1. I-precovered Mo(110) (5.3 I per nm²) with adsorbed MoBr$_3$, periodic surface cell of 1.12 square nanometres: rev-vdW-DF2 (remark: the layer rearranges into a higher form than its reference, and a lower one may exist) shortest bond from adsorbate Mo to surface Mo 2.70 Å, shortest bond from adsorbate Br to surface Mo 2.57 Å, longest Mo-Br bond length within the adsorbate 2.67 Å